{"compound": "pristine Pt(111) compared to a-SiO2 with a surface OH density of 4.1 per nm²", "system": "initial uptake of tetrakis(ethylmethylamido)hafnium with no inhibitor, precursor at 10 Pa", "method": "transition-state theory on r2SCAN+rVV10 (no better than guessing on published processes)", "remark": "this method missed its lab check on sticking probabilities; first steps on ideal surfaces, not a film's selectivity; one patch of a glass that a learned potential made; the slab has a lower form; this approach missed its lab check on selectivity; uptake on Pt(111) may be too high; uptake on SiO2 may be too high", "decadic logarithm of the uptake rate ratio r(Pt(111))/r(SiO2) at 150 °C": 0.0, "decadic logarithm of the uptake rate ratio r(Pt(111))/r(SiO2) at 250 °C": 0.0, "decadic logarithm of the uptake rate ratio r(Pt(111))/r(SiO2) at 350 °C": 0.0}